Ga₂AlMoSc₂ in C2/m; SCAN (remark: doubtful: it includes the strain energy of another functional's geometry); alloy formation enthalpy from the R3̄m parent compounds Sc₂MoAl₃ and Sc₂MoGa₃ -16.07 meV per atom